We ran PBEsol on NbRuSi [F-43m] and found that its bulk modulus K is 198 GPa. We ran SevenNet-l3i5 (machine-learned potential) on SnAl₂C₂ [P3̄m1] and found that its bulk modulus K is 98 GPa. When 3C-SiC [F4̄3m] (P = 2 GPa) is calculated with PET-OMAD-S (machine-learned potential), the bulk modulus K is 221 GPa. As measured, SiC (β, F-43m) at ambient pressure has a bulk modulus of 220 GPa. When YHg₂ [P6/mmm] is calculated with PBEsol, the bulk modulus K is 77 GPa. We ran r2SCAN on ZrAl₃ [Pm3̄m] (lattice fixed to that of ZrIr₃) and found that its bulk modulus K is 160 GPa. We ran r2SCAN on CuAl₅ [P2/m] and found that its bulk modulus K is 101 GPa. When Zn₂STe [P4̄m2] (+3.6% biaxial strain parallel to (001)) is calculated with PBEsol, the bulk modulus K is 54 GPa. When TaRuCo₂ [P4/mmm] is calculated with SevenNet-l3i5 (machine-learned potential), the bulk modulus K is 221 GPa. When NiAgCu2 [P4/mmm] is calculated with r2SCAN, the bulk modulus K is 157 GPa. We ran MACE-MPA-0 (machine-learned potential) on TaNbRu₂ [P4/mmm] and found that its bulk modulus K is 202 GPa. We ran PBEsol on AuAg₂In [P3m1] and found that its bulk modulus K is 105 GPa. When TiSiO₄ [F4̄3m] is calculated with PBEsol, the bulk modulus K is 116 GPa. When Hf [Fm-3m] is calculated with PET-OMAD-S (machine-learned potential), the bulk modulus K is 110 GPa. As measured, Hf (phase not stated) has a bulk modulus of 109 GPa (298 K, isothermal). We ran PBEsol on HfTi₂CN₂ [P3m1] and found that its bulk modulus K is 276 GPa. We ran PET-OMat-S (machine-learned potential) on InBPSb [R3m] and found that its bulk modulus K is 68 GPa. When ZnCd3Se4 [Cm] is calculated with Stillinger-Weber (force field), the bulk modulus K is 57 GPa.